Computed values

Crystal, Theory, Remark, "ΔE_dim per dimer, negative when the dimer is bound [eV]"
gaseous GaF2(CH3), RPBE//r2SCAN+rVV10, only r2SCAN+rVV10 has a lab check's verdict, -1.17
gaseous Al(NMe2)3, r2SCAN+rVV10, -, -2.11